DFT results

At the r2SCAN with semicore states level, an In atom (bonded to 5 O at 2.09 to 2.17 Å) in low-density a-InGaZnO₄ (ρ = 5.53 g/cm³) (defect-free, quenched sample 3) (remark: such values missed their lab check, which had only other elements; a learned potential made the glass) shows a ¹¹⁵In C_Q of -177 MHz.